PBEsol on rescaled r2SCAN geometries run on Al₃Sc (#221), freestanding [111]-oriented nanowire, 0.46 nm in diameter,, 7-atom Al₅Sc₂ repeat unit (remark: partly reconstructed from the ideal cut; its moments gain little, and may vanish with more k-points) finished: maximum atomic magnetic moment = 0.00 Bohr magnetons
PBEsol on rescaled r2SCAN geometries run on TiAl (#123), free-standing (111) nanofilm (thickness 0.92 nm), slab of 4 atomic layers, Miller indices based on the 4-atom cell (remark: functionals differ widely on its moments) finished: maximum atomic magnetic moment = 0.39 Bohr magnetons, lowest site magnetic moment (largest moment taken as positive) = -0.01 Bohr magnetons, net magnetic moment per 8-atom cell (sum of atomic moments) = 0.78 Bohr magnetons
PBEsol on rescaled r2SCAN geometries run on Rh (Fm-3m), free-standing 0.63 nm diameter [110] nanowire, 6 atoms per repeat (remark: functionals differ widely on its moments) finished: maximum atomic magnetic moment = 0.35 Bohr magnetons, lowest site magnetic moment (largest moment taken as positive) = -0.35 Bohr magnetons, net magnetic moment per 6-atom cell (sum of atomic moments) = 0.00 Bohr magnetons
RPBE on rescaled r2SCAN geometries run on W (#229), freestanding [100]-oriented nanowire, 0.44 nm in diameter,, 3-atom repeat unit (remark: another spin state competes) finished: maximum atomic magnetic moment = 0.14 Bohr magnetons, lowest site magnetic moment (largest moment taken as positive) = -0.02 Bohr magnetons, net magnetic moment per 3-atom cell (sum of atomic moments) = 0.26 Bohr magnetons
PBEsol on rescaled r2SCAN geometries run on WC (#187), freestanding [21̄1̄0]-oriented nanowire, 0.85 nm in diameter,, 16-atom W₈C₈ repeat unit (remark: functionals differ widely on its moments; its moments gain little, and may vanish with more k-points) finished: maximum atomic magnetic moment = 0.06 Bohr magnetons, lowest site magnetic moment (largest moment taken as positive) = -0.01 Bohr magnetons, net magnetic moment per 16-atom cell (sum of atomic moments) = 0.09 Bohr magnetons
PBEsol on rescaled r2SCAN geometries run on Os (#194), freestanding [101̄0]-oriented nanowire, 0.87 nm in diameter,, 20-atom repeat unit (remark: functionals differ widely on its moments) finished: maximum atomic magnetic moment = 0.00 Bohr magnetons
r2SCAN run on TaN (#187), free-standing (0001) nanofilm (thickness 0.72 nm), 5-layer slab, Ta-terminated on both sides (remark: magnetic here, unlike the bulk, perhaps spuriously; functionals differ widely on its moments; another spin state competes) finished: maximum atomic magnetic moment = 0.21 Bohr magnetons, lowest site magnetic moment (largest moment taken as positive) = 0.00 Bohr magnetons, net magnetic moment per 5-atom cell (sum of atomic moments) = 0.42 Bohr magnetons
RPBE on rescaled r2SCAN geometries run on Mo (#229), free-standing (100) nanofilm (thickness 1.1 nm), 7 atomic planes, ordered array of 10.1 F adatoms per nm² on the upper surface finished: maximum atomic magnetic moment = 0.00 Bohr magnetons